- AlN(10-10), with one NH2 on each top Al and one H on each top N, reaction N-H* + AlH3(NMe3) → N-AlH2(NMe3)* + H2 (first ligand exchange), 0.93 nm² cell: r2SCAN+rVV10 (remark: not checked against measurements; other bonds change too) ΔE_rxn (separated reactants → separated products) -1.79 eV, energy of reaction with all products still adsorbed, relative to the isolated reactants -1.84 eV, E_des of the gas-phase product 0.06 eV
- dissociation of adsorbed CH₃OH to adsorbed CH₃O and H on Rh(111) with 1.3 preadsorbed acetylacetonate ligands per nm², 1.57 nm² cell, acac: acetylacetonate: optB88-vdW//rev-vdW-DF2 (remark: not checked against measurements) reaction energy at infinite separation of the adsorbed species 0.03 eV
- reaction between surface-bound RuF₅ and Al that leaves RuF₄ and AlF adsorbed on a RuAl(110) surface terminated by both aluminum and ruthenium: RPBE//rev-vdW-DF2 (remark: this method puts whole depositions too far uphill) reaction energy at infinite separation of the adsorbed species -2.24 eV
- reaction PtHF₅* + H* → PtF₅* + H₂* on the Pt(111) surface: RPBE//rev-vdW-DF2 (remark: this method puts whole depositions too far uphill) reaction energy at infinite separation of the adsorbed species 0.77 eV